First-principles data

formula  space group  case  functional  surface energy [J/m2]  experimental value
Cr4AlSe8  F-43m  (100) face, 2 Se termination above Cr2Se2  r2SCAN  0.3  -
InY3C  Pm-3m  (110) face, a half-occupied layer of Y termination above YInC  r2SCAN  1.4  -
PdCoP  P4/nmm  (101) face, Pd termination above Co  r2SCAN  1.5  -
Zr5NiSb3  P63/mcm  (11-20) surface, ending in Zr over 2 Sb  r2SCAN  1.4  -
Ga4Ce3Cl  I4/mcm  (110) face, a half-occupied layer of Ce2Cl2 termination above Ce  r2SCAN  1.2  -
Ni2La3P2N3  I4/mmm  (103) face, a half-occupied layer of La termination above La and Ni  r2SCAN  1.6  -
Sr2(O2)F2  C2/m  (11-1) surface, ending in F over O  r2SCAN  0.5  -
Ga2SrB2O7  Cmcm  (110) face, O termination above GaO2  r2SCAN  1.0  -
Te2Se  R3m  (11-20) surface, ending in half a plane of Te2Se over Te2Se  r2SCAN+rVV10  0.4  -
In4MgSc3  I4/mmm  (114) face, In4MgSc3 termination above In4MgSc3  r2SCAN  1.0  -
TaRuSrO6  P312  (0001) face, a half-occupied layer of Sr termination above 3 O  r2SCAN  0.9  -
Cd2Sr  Imma  (011) face, Sr termination above Cd  r2SCAN  0.5  -
moissanite-6H (SiC)  -  (10-10) face, a half-occupied layer of SiC termination above SiC  r2SCAN  3.6  SiC (phase not stated): mean surface energy = 2.8 J/m² (ceramic)
V4BaO9  P2/c  (101) face, a half-occupied layer of BaO5 termination above 2 O  r2SCAN+U  0.7  -
NbHf3C4  R-3m  (01-18) face, NbHf3C4 termination above NbHf3C4  r2SCAN  1.7  -
GdAg2Si2  I4/mmm  (101) surface, ending in half a plane of Gd over Ag  r2SCAN  1.4  -
wurtzite GaP  P63mc  (11-20) surface, ending in GaP over GaP  r2SCAN  0.8  GaP (zinc-blende, F-43m): surface energy = 1.9 J/m² ((110) face)
BiIn2Te4  P4/nnc  (101) surface, ending in half a plane of Te over half a plane of In, half a plane of Te and Te  r2SCAN+rVV10  0.4  -
monoclinic GaAlO3  C2/m  (001) surface, ending in O over Al  r2SCAN  1.6  -
Zn4Y3Si4  Immm  (114) face, Si termination above Si and Zn  r2SCAN  1.1  -
YbLiO2  I4_1/amd  (101) face, Li2O2 termination above Yb2O  r2SCAN  0.9  -
Sn2MgAgTe4  P2/m  (100) face, a half-occupied layer of Sn termination above 2 Te  r2SCAN+rVV10  0.5  -
wilkmanite (Ni3Se4)  C2/m  (100) surface, ending in Ni over Se  r2SCAN  0.3  -
rocksalt CaO  Fm-3m  (210) face, a half-occupied layer of CaO termination above CaO  r2SCAN  1.3  CaO (Fm-3m): mean surface energy = 1.31 J/m² (296 K, total surface energy, heat of solution)
ZrHfO  P2_1/c  (010) face, a half-occupied layer of O termination above HfZr  r2SCAN  1.9  -
anti-Ruddlesden-Popper Ca4P2O  -  (001) face, Ca termination above P  r2SCAN  0.7  -
CaBe2Ge2-type Pd2SrSb2  -  (100) face, Pd2SrSb2 termination above Pd2SrSb2  r2SCAN  0.7  -
InO  I4/mmm  (100) surface, ending in InO over InO  r2SCAN  0.8  -
RbSbBrF3  P-1  (1-10) face, F termination above Sb  r2SCAN  0.1  -
AgYSrTe3  Cmcm  (010) face, Sr termination above 2 Te  r2SCAN+rVV10  0.6  -
Ag4ScY3  P4/mmm  (100) face, a half-occupied layer of Ag termination above Y3Sc  r2SCAN  1.3  -
V2O5  Fdd2  (110) face, O termination above O and V  r2SCAN  0.4  -